compound	system	functional	remark	saddle-point energy relative to the initial site, ZPE not included [eV]
migration of the P atom deeper into tetragonal MoSi2 at its Si-terminated (112) surface	P areal density 1.2 nm⁻², from the energetically preferred site in the top 2.15 Å to that 2.15–4.3 Å below the surface	r2SCAN+rVV10 on rescaled rev-vdW-DF2 geometries	not checked against measurements; a host atom moved far off its site; metastable, as a structure with a displaced host atom lies over 1 eV lower; the saddle leads to a state with a displaced host atom; not the effective barrier, as the route passes a lower minimum that would trap the atom	1.77
S migration toward the Si-terminated (111) face of CoSi2 from below	initial state: most stable subsurface site down to 2.58 Å, final state: most stable surface site, 2.0 S atoms nm⁻²	r2SCAN+rVV10 on rescaled rev-vdW-DF2 geometries	not checked against measurements; the thin clean slab is slightly more stable with its upper planes slid; metastable, as a structure with a displaced host atom lies over 1 eV lower; a lower route may have been missed; the saddle leads to a state with a displaced host atom; not the effective barrier, as the route passes a lower minimum that would trap the atom	0.16
inward diffusion of O at the Ni/Si-terminated NiSi(111) surface	axes b < a < c, 1.3 O atoms/nm², from its most stable site up to 2.15 Å deep to that 2.15 to 4.3 Å deep	rev-vdW-DF2	not checked against measurements; a host atom moved far off its site; metastable, as a structure with a displaced host atom lies over 1 eV lower; the saddle leads to a state with a displaced host atom; not the effective barrier, as the route passes a lower minimum that would trap the atom	0.45
outward diffusion of O at the Rh(111) surface	the most weakly bound atom of an adsorbed layer of 5.3 O atoms/nm² (3 per cell), with the others left on the surface, from its most stable site 2.15 to 4.3 Å deep to that up to 2.15 Å deep	r2SCAN+rVV10 on rescaled rev-vdW-DF2 geometries	not checked against measurements; the slab may have a lower magnetic state; not the effective barrier, as the route passes a lower minimum that would trap the atom	1.69
outward H diffusion at stepped Mo(321)	weakest-bound of 6 H adatoms per supercell (10.8 atoms/nm²), from its preferred site 2.15 to 4.3 Å below the surface to its preferred subsurface site in the top 2.15 Å, others still adsorbed	rev-vdW-DF2	not checked against measurements; not the effective barrier, as the route passes a lower minimum that would trap the atom	0.30
inward migration of F at the Al3Ti(110) surface with Al termination	4 F adatoms per cell (5.7 per nm²), the least tightly bound one going from its lowest-energy absorbed state up to 2.15 Å deep to the lowest-energy one 2.15–5 Å deep, the rest staying on the surface	BEEF-vdW on rescaled rev-vdW-DF2 geometries	not checked against measurements; not the effective barrier, as the route passes a lower minimum that would trap the atom	0.81
C migration toward the Si-terminated (111) face of NiSi2 from below	carbon at 2.0 atoms per nm², moving from its lowest energy minimum at depths of 2.58 to 5.16 Å to its lowest at depths up to 2.58 Å	RPBE on rescaled rev-vdW-DF2 geometries	not checked against measurements; a whole plane shifted sideways, so it may depend on the slab's size; not the effective barrier, as the route passes a lower minimum that would trap the atom	0.45
P diffusing outward at the Al-terminated γ-phase TiAl(110) surface	indices of the four-atom cell, 1.5 P atoms/nm², from its most stable site 2.15 to 5 Å deep to that up to 2.15 Å deep	r2SCAN+rVV10 on rescaled rev-vdW-DF2 geometries	not checked against measurements; the slab may have a lower magnetic state; metastable, as a structure with a displaced host atom lies over 1 eV lower; a whole plane shifted sideways, so it may depend on the slab's size; not the effective barrier, as the route passes a lower minimum that would trap the atom	1.57